formula, space group, functional, lowest optical phonon at the zone centre (negative if imaginary) [cm⁻¹]
In3La, #221, rev-vdW-DF2, 70.98